With r2SCAN, at 300 K with vibrations, we obtain for NiCo2Nb2TiSi3 (space group Pnma) a volume at 300 K with vibrations by r2SCAN of 13.22 Å³ per atom.
With DFT (r2SCAN), we obtain for Ta2Te3 (space group R-3m) a shear modulus of 19 GPa and a Young's modulus of 47 GPa.